Computed values

Within B3LYP-D4/C-PCM, the transition state for acid hydrolysis of the Ti-O bond of Ti(OH)3-OTi(OH)3 (a TiO2 cluster model) by H3O⁺ in water (3 further explicit waters, etchant at 1 mol/L, hydrolysis; at this point: Ti-O breaks) is found to have an absolute value of the imaginary frequency of 44 1/cm.
the TiCl4 + CH3SH → Ti(CH3S)Cl3 + HCl protolysis transition state in the gas phase (on the S = 0 spin surface) was studied in ωB97X-D3(BJ), where its absolute value of the imaginary frequency equals 429 1/cm and its Hirshfeld fragment charge (first reactant) equals -0.13 e.
Within B3LYP-D4/C-PCM, the second transition state in the aqueous cleavage of the Hf-N bond of Hf(OH)3-NH2 (a cluster model of the oxidised surface of a nitride of Hf) by HF2⁻ (3 further explicit waters, etchant at 1 mol/L, a path on which the metal first binds the new group; at this point: Hf-F forms) is found to have an absolute value of the imaginary frequency of 108 1/cm, a d(Hf–F) of the forming bond of 2.811 Å and an angle of the bond being formed to the leaving-group bond of 66 degrees.
the saddle point for the gas-phase B(CH3)3 + SiCl(CH3)3 → BCl(CH3)2 + Si(CH3)4 ligand-exchange reaction (on the S = 0 spin surface) was studied in ωB97X-D3(BJ), where its absolute value of the imaginary frequency equals 102 1/cm, its bond length d_H–Si of the additional bond between the two reacting species equals 1.95 Å, its order of the additional hydrogen-silicon bond between the two reacting species from Mayer analysis equals 0.20 and its Hirshfeld fragment charge (first reactant) equals -0.14 e.
the transition state of the gas-phase ligand exchange Ni(dmap)2 + Si2H6 → NiH(dmap) + CH3N(CH3)CH2CH(CH3)OSiH2SiH3 (triplet path, step 1 of 2; dmap: 1-dimethylamino-2-propoxide) was studied in ωB97X-D3(BJ), where its absolute value of the imaginary frequency equals 111 1/cm, its bond length d_Ni–Si of the additional bond between the two reacting species equals 2.99 Å, its order of the additional nickel-silicon bond between the two reacting species from Mayer analysis equals 0.14, its Hirshfeld fragment charge (first reactant) equals 0.13 e and its net spin population on the first reactant fragment equals 1.97.
the transition state for the gas-phase abstraction reaction B(CH3)3 + CH3 → B(CH2)(CH3)2 + CH4 (doublet-state reaction) was studied in ωB97X-D3(BJ), where its absolute value of the imaginary frequency equals 1512 1/cm, its Hirshfeld fragment charge (first reactant) equals -0.02 e and its net spin population on the first reactant fragment equals 0.43.
the transition state of the gas-phase ligand exchange WH3Cl2 + SiH4 → WH4Cl + SiH3Cl (doublet path) was studied in ωB97X-D3(BJ), where its absolute value of the imaginary frequency equals 21 1/cm, its bond length d_W–Si of the additional bond between the two reacting species equals 3.33 Å, its order of the additional tungsten-silicon bond between the two reacting species from Mayer analysis equals 0.13, its Hirshfeld fragment charge (first reactant) equals -0.07 e and its net spin population on the first reactant fragment equals 0.98.
the transition state of the gas-phase protolysis Sc(Me-amd)3 + H2O2 → Sc(Me-amd)2(OOH) + HMe-amd (singlet path; HMe-amd: N,N'-dimethylacetamidine, Me-amd: N,N'-dimethylacetamidinate) was studied in ωB97X-D3(BJ), where its absolute value of the imaginary frequency equals 423 1/cm and its Hirshfeld fragment charge (first reactant) equals 0.03 e.
the BH2CH3 + H2 → BH3 + CH4 protolysis transition state in the gas phase (on the S = 0 spin surface) was studied in ωB97X-D3(BJ), where its absolute value of the imaginary frequency equals 1130 1/cm, its bond length d_B–H of the additional bond between the two reacting species equals 1.25 Å, its order of the additional boron-hydrogen bond between the two reacting species from Mayer analysis equals 0.34 and its Hirshfeld fragment charge (first reactant) equals -0.11 e.
Within ωB97X-D3(BJ), the transition state of the gas-phase ligand exchange Sc(MeCp)3 + AlCl3 → Sc(MeCp)2Cl + Al(MeCp)Cl2 (step 1 of 2 along the singlet reaction coordinate) is found to have an absolute value of the imaginary frequency of 47 1/cm and a Hirshfeld fragment charge (first reactant) of 0.40 e.
Within ωB97X-D3(BJ), the saddle point for the gas-phase IrHF5 + AlH3 → IrH2F4 + AlH2F ligand-exchange reaction (quartet path, step 1 of 2) is found to have an absolute value of the imaginary frequency of 324 1/cm, a bond length d_F–Al of the additional bond between the two reacting species of 1.88 Å, an order of the additional fluorine-aluminum bond between the two reacting species from Mayer analysis of 0.53, a Hirshfeld fragment charge (first reactant) of -0.11 e and a net spin population on the first reactant fragment of 2.01.
Within ωB97X-D3(BJ), the saddle point for the gas-phase TiF4 + TiCl4 → TiClF3 + TiCl3F ligand-exchange reaction (step 1 of 2 along the singlet reaction coordinate) is found to have an absolute value of the imaginary frequency of 25 1/cm and a Hirshfeld fragment charge (first reactant) of -0.08 e.
the transition state for the gas-phase abstraction reaction Si(OCH3)4 + CH3 → Si(OCH2)(OCH3)3 + CH4 (doublet-state reaction) was studied in ωB97X-D3(BJ), where its absolute value of the imaginary frequency equals 1798 1/cm, its Hirshfeld fragment charge (first reactant) equals 0.03 e and its net spin population on the first reactant fragment equals 0.48.
Within ωB97X-D3(BJ), the transition state of the gas-phase protolysis PtH(CH3)2Cp + H2 → PtH2(CH3)Cp + CH4 (on the S = 0 spin surface) is found to have an absolute value of the imaginary frequency of 933 1/cm, a bond length d_Pt–H of the additional bond between the two reacting species of 1.67 Å, an order of the additional platinum-hydrogen bond between the two reacting species from Mayer analysis of 0.36 and a Hirshfeld fragment charge (first reactant) of -0.05 e.
Within ωB97X-D3(BJ), the proton-transfer transition state of the gas-phase ligand exchange IrCl3 + (CH3)2NNH2 → Ir(CH3N(CH3)NH)Cl2 + HCl (on the S = 1 surface) is found to have an absolute value of the imaginary frequency of 611 1/cm, a Hirshfeld fragment charge (first reactant) of -0.38 e and a net spin population on the first reactant fragment of 1.94.
the transition state of the gas-phase protolysis TaHI4 + H2 → TaH2I3 + HI (singlet path) was studied in ωB97X-D3(BJ), where its absolute value of the imaginary frequency equals 568 1/cm and its Hirshfeld fragment charge (first reactant) equals 0.02 e.
Within ωB97X-D3(BJ), TS(Al(C2H5)3 + H → Al(CH3CH)(C2H5)2 + H2, gas-phase abstraction) (doublet-state reaction) is found to have an absolute value of the imaginary frequency of 1327 1/cm, a Hirshfeld fragment charge (first reactant) of 0.04 e and a net spin population on the first reactant fragment of 0.51.
the saddle point for the gas-phase TaH(CH3O)4 + SiH4 → TaH2(CH3O)3 + SiH3OCH3 ligand-exchange reaction (on the S = 0 spin surface) was studied in ωB97X-D3(BJ), where its absolute value of the imaginary frequency equals 110 1/cm, its bond length d_Ta–Si of the additional bond between the two reacting species equals 2.95 Å, its order of the additional tantalum-silicon bond between the two reacting species from Mayer analysis equals 0.26 and its Hirshfeld fragment charge (first reactant) equals 0.10 e.
the transition state of the gas-phase protolysis ScCp2Cl + HCOOH → Sc(HCOO)CpCl + CpH (singlet path) was studied in ωB97X-D3(BJ), where its absolute value of the imaginary frequency equals 1166 1/cm and its Hirshfeld fragment charge (first reactant) equals 0.08 e.
the saddle point for the gas-phase ReF6 + AlH3 → ReHF5 + AlH2F ligand-exchange reaction (spin doublet, elementary step 1 of 2) was studied in ωB97X-D3(BJ), where its absolute value of the imaginary frequency equals 265 1/cm, its Hirshfeld fragment charge (first reactant) equals 0.16 e and its net spin population on the first reactant fragment equals 0.97.
Within ωB97X-D3(BJ), the TS for gas-phase activation of CH3CH2I by IrH(CO)3 via oxidative addition to form IrH(C2H5)I(CO)3 (on the S = 0 spin surface) is found to have an absolute value of the imaginary frequency of 520 1/cm and a Hirshfeld fragment charge (first reactant) of -0.06 e.
Within ωB97X-D3(BJ), the transition state of the gas-phase insertion SiHCl3 + SiHCl → SiHCl2SiHCl2 (singlet path) is found to have an absolute value of the imaginary frequency of 183 1/cm and a Hirshfeld fragment charge (first reactant) of 0.00 e.
Within ωB97X-D3(BJ), the transition state of the gas-phase ligand exchange InCl3 + BBr3 → InBrCl2 + BBr2Cl (singlet path, step 2 of 2) is found to have an absolute value of the imaginary frequency of 106 1/cm and a Hirshfeld fragment charge (first reactant) of 0.08 e.
the transition state of the gas-phase protolysis TaI5 + HBr → TaBrI4 + HI (singlet path) was studied in ωB97X-D3(BJ), where its absolute value of the imaginary frequency equals 529 1/cm and its Hirshfeld fragment charge (first reactant) equals 0.02 e.
the transition state of the gas-phase addition RuO4 + GeH4 → RuO2(GeH3O)(OH) (singlet path) was studied in ωB97X-D3(BJ), where its absolute value of the imaginary frequency equals 605 1/cm and its Hirshfeld fragment charge (first reactant) equals -0.07 e.
the transition state of the gas-phase protolysis Mo(N(CH3)2)4 + N2H4 → Mo(N(CH3)2)3(NH2NH) + HN(CH3)2 (on the S = 0 spin surface) was studied in ωB97X-D3(BJ), where its absolute value of the imaginary frequency equals 1216 1/cm and its Hirshfeld fragment charge (first reactant) equals 0.11 e.
Within ωB97X-D3(BJ), the transition state of the gas-phase ligand exchange Ni(CH2CHCH2)Cp + SiH(CH3)3 → NiHCp + Si(CH2CHCH2)(CH3)3 (singlet path) is found to have an absolute value of the imaginary frequency of 135 1/cm, a bond length d_Ni–Si of the additional bond between the two reacting species of 2.41 Å, an order of the additional nickel-silicon bond between the two reacting species from Mayer analysis of 0.41 and a Hirshfeld fragment charge (first reactant) of 0.00 e.
Within ωB97X-D3(BJ), the transition state of the gas-phase protolysis Nb((CH3)3CN)(N(CH3)2)3 + (CH3)2NNH2 → Nb(CH3N(CH3)NH)((CH3)3CN)(N(CH3)2)2 + HN(CH3)2 (on the S = 0 spin surface) is found to have an absolute value of the imaginary frequency of 1034 1/cm and a Hirshfeld fragment charge (first reactant) of -0.06 e.
the first-order saddle point along the gas-phase silylation pathway from MoO2Br2 + Si2Cl6 to MoO2(SiCl3)Br + SiBrCl3 (on the S = 0 spin surface) was studied in ωB97X-D3(BJ), where its absolute value of the imaginary frequency equals 116 1/cm, its bond length d_Mo–Si of the additional bond between the two reacting species equals 3.10 Å, its order of the additional molybdenum-silicon bond between the two reacting species from Mayer analysis equals 0.22, its bond length d_Mo–Cl of the additional bond between the two reacting species equals 2.78 Å, its order of the additional molybdenum-chlorine bond between the two reacting species from Mayer analysis equals 0.32 and its Hirshfeld fragment charge (first reactant) equals -0.02 e.
the transition state of the gas-phase ligand exchange Rh(CH2CHCH2)3 + Zn(C2H5)2 → Rh(CH2CHCH2)2(C2H5) + Zn(CH2CHCH2)(C2H5) (singlet path) was studied in ωB97X-D3(BJ), where its absolute value of the imaginary frequency equals 56 1/cm, its bond length d_Rh–Zn of the additional bond between the two reacting species equals 2.40 Å, its order of the additional rhodium-zinc bond between the two reacting species from Mayer analysis equals 0.28, its bond length d_C–Zn of the additional bond between the two reacting species equals 2.61 Å, its order of the additional carbon-zinc bond between the two reacting species from Mayer analysis equals 0.19 and its Hirshfeld fragment charge (first reactant) equals 0.04 e.
the transition state of the gas-phase protolysis RhF6 + (CH3)3CNH2 → Rh((CH3)3CNH)F5 + HF (quartet path) was studied in ωB97X-D3(BJ), where its absolute value of the imaginary frequency equals 176 1/cm, its Hirshfeld fragment charge (first reactant) equals -0.35 e and its net spin population on the first reactant fragment equals 2.06.
the transition state of the gas-phase protolysis Ni(CH2CHCH2)Cp + CH3C(O)OH → Ni(CH3C(O)O)Cp + CH3CHCH2 (on the S = 1 surface) was studied in ωB97X-D3(BJ), where its absolute value of the imaginary frequency equals 1313 1/cm, its Hirshfeld fragment charge (first reactant) equals 0.09 e and its net spin population on the first reactant fragment equals 1.93.